First-principles data

Calculations on NaRbHI [P4mm, #99] (+1% uniaxial strain along [001]) with PBE+D3 yield an elastic strain energy of 0.247 meV/atom and an axial stress under uniaxial loading (tensile positive) of 0.226 GPa.

Calculations on a sheet of CaH2O2 (-3% biaxial strain in its plane) with r²SCAN yield an elastic strain energy of 9.856 meV/atom and an avg. in-plane σ_2D (tension > 0) of -2.173 N/m.

Calculations on B2 AlNi [Pm-3m, #221] (-0.75% biaxial strain in the (001) plane) with MACE-MPA-0 (machine-learned potential) yield an elastic strain energy of 0.635 meV/atom and an average in-plane stress (tensile positive) of -1.102 GPa.

Calculations on BiGaNi2 [Pmn2_1, #31] (+1.6% biaxial strain in the (001) plane, other dimensions held) with MACE-MPA-0 (machine-learned potential) yield an elastic strain energy of 4.720 meV/atom and an average in-plane stress (tensile positive) of 2.813 GPa.

With GGA-PBE, we obtain for NbTa2N3 [P-6, #174] (+2% biaxial strain in the (10-10) plane, other dimensions held) an elastic strain energy of 19.67 meV/atom and an average in-plane stress (tensile positive) of 13.04 GPa.

Calculations on In2Al2P3As [R3m] (-1.2% biaxial strain in the (0001) plane) with SevenNet-0 (machine-learned potential) yield an elastic strain energy of 2.680 meV/atom and an average in-plane stress (tensile positive) of -1.495 GPa.

Calculations on delafossite InCuO2 [R-3m, #166] (+2.25% biaxial strain in the (0001) plane, other dimensions held) with GGA-PBE yield an elastic strain energy of 9.819 meV/atom and an average in-plane stress (tensile positive) of 4.684 GPa.

Calculations on GaInY2O6 [P-6m2, #187] (+3% biaxial strain in the (0001) plane, other dimensions held) with PET-OMAD-S (machine-learned potential) yield an elastic strain energy of 24.37 meV/atom and an average in-plane stress (tensile positive) of 9.159 GPa.

With Stillinger-Weber (force field), we obtain for zinc-blende CdS [F-43m] (+1.5% uniaxial strain along [001]) an elastic strain energy of 1.534 meV/atom and an axial stress under uniaxial loading (tensile positive) of 1.324 GPa.

Calculations on CsCl-type RuSi [Pm-3m] (+3.6% shear strain between [001] and [110]) with GGA-PBEsol yield an elastic strain energy of 3.256 meV/atom and a tangential stress of 2.726 GPa.

Calculations on a freestanding sheet of ZrHfSiGeTe8 (-1% uniaxial strain along a shortest lattice vector) with SevenNet-l3i5 (machine-learned potential) yield an elastic strain energy of 0.431 meV/atom and a uniaxial stress (tension positive) of -0.371 N/m.

With MACE-MPA-0 (machine-learned potential), we obtain for TaTiGe2 [Pmm2, #25] (-1% biaxial strain in the (100) plane) an elastic strain energy of 1.371 meV/atom and an average in-plane stress (tensile positive) of -1.262 GPa.

With GGA-PBEsol, we obtain for AlBNAs [R3m, #160] (-2.25% biaxial strain in the (10-10) plane) an elastic strain energy of 15.12 meV/atom and an average in-plane stress (tensile positive) of -8.890 GPa.

Calculations on GaZrSrSb [Amm2, #38] (+2% uniaxial strain along [100], other dimensions held) with GGA-PBE (remark: doubtful) yield an elastic strain energy of 2.966 meV/atom.

With SevenNet-l3i5 (machine-learned potential), we obtain for Al7GaN8 [P3m1, #156] (-2.25% biaxial strain in the (0001) plane, other dimensions held) an elastic strain energy of 17.71 meV/atom and an average in-plane stress (tensile positive) of -12.31 GPa.

With DFT-LDA, we obtain for AlInCu2O4 [C2/m, #12] (-1.6% uniaxial strain along [010]) an elastic strain energy of 1.857 meV/atom and an axial stress under uniaxial loading (tensile positive) of -3.050 GPa.

Calculations on t-ZrO2 (+1% uniaxial strain along [001]) with GGA-PBE yield an elastic strain energy of 0.750 meV/atom and an axial stress under uniaxial loading (tensile positive) of 2.302 GPa.

With CHGNet 0.3.0 (machine-learned potential), we obtain for Hf2N [P4_2/mnm, #136] (+3% uniaxial strain along [001]) an elastic strain energy of 5.053 meV/atom and an axial stress under uniaxial loading (tensile positive) of 3.285 GPa.

Calculations on MgCdZn2O4 [P3m1] (-0.5% biaxial strain in the (0001) plane) with PET-OMAD-S (machine-learned potential) yield an elastic strain energy of 0.340 meV/atom and an average in-plane stress (tensile positive) of -0.858 GPa.

Calculations on Sn2Au3Ni3 [Pm, #6] (-0.5% biaxial strain in the (001) plane) with MACE-MPA-0 (machine-learned potential) yield an elastic strain energy of 0.292 meV/atom and an average in-plane stress (tensile positive) of -0.567 GPa.

With Tersoff (force field), we obtain for GeSi11 [Pmm2] (+2% uniaxial strain along [010]) an elastic strain energy of 3.518 meV/atom and an axial stress under uniaxial loading (tensile positive) of 2.798 GPa.

Calculations on β-Ga2O3 [C2/m] (+3.38% shear strain between [001] and [010]) with GFN1-xTB (tight binding) yield an elastic strain energy of 0.070 meV/atom and a tangential stress of -0.015 GPa.

Calculations on NiCoFe2B4 [Pm, #6] (+3% biaxial strain in the (010) plane, other dimensions held) with MACE-MPA-0 (machine-learned potential) yield an elastic strain energy of 21.38 meV/atom and an average in-plane stress (tensile positive) of 13.46 GPa.

Calculations on GaCuO2 [R3m, #160] (+2.4% biaxial strain in the (10-10) plane, other dimensions held) with SevenNet-l3i5 (machine-learned potential) yield an elastic strain energy of 8.313 meV/atom and an average in-plane stress (tensile positive) of 4.104 GPa.

Calculations on Hf4TaC2N3 [R-3m, #166] (+0.8% biaxial strain in the (0001) plane) with PET-OMAD-S (machine-learned potential) yield an elastic strain energy of 2.129 meV/atom and an average in-plane stress (tensile positive) of 3.688 GPa.

Calculations on a freestanding sheet of W2SeTe3 (+3% uniaxial strain in its plane, at right angles to a shortest lattice vector) with GGA-PBE yield an elastic strain energy of 8.289 meV/atom and a uniaxial stress (tension positive) of 2.537 N/m.

With PET-OMAD-S (machine-learned potential), we obtain for cubic perovskite TiSrO3 (+1.5% biaxial strain in the (001) plane) an elastic strain energy of 5.805 meV/atom and an average in-plane stress (tensile positive) of 5.125 GPa.

Calculations on rutile TiO2 (+1% biaxial strain in the (001) plane, other dimensions held) with GFN1-xTB (tight binding) yield an elastic strain energy of 1.651 meV/atom and an average in-plane stress (tensile positive) of 2.806 GPa.

With GFN1-xTB (tight binding), we obtain for Co3IrSi4 [R3, #146] (+2% uniaxial strain along [0001]) an elastic strain energy of 2.299 meV/atom and an axial stress under uniaxial loading (tensile positive) of 2.899 GPa.

Calculations on MnLiO2 [P-1, #2] (-4.5% biaxial strain in the (001) plane, other dimensions held) with MACE-MPA-0+D3(BJ) (machine-learned potential) yield an elastic strain energy of 51.53 meV/atom and an average in-plane stress (tensile positive) of -20.96 GPa.

Calculations on Sc2Nb2CN3 [R-3m] (-1% biaxial strain in the (0001) plane) with PET-MAD-S 1.6 (machine-learned potential) yield an elastic strain energy of 3.312 meV/atom and an average in-plane stress (tensile positive) of -4.690 GPa.

Calculations on Ti4HfN5 [I4/m, #87] (-4.5% biaxial strain in the (100) plane) with PET-OMat-S (machine-learned potential) yield an elastic strain energy of 82.26 meV/atom and an average in-plane stress (tensile positive) of -31.78 GPa.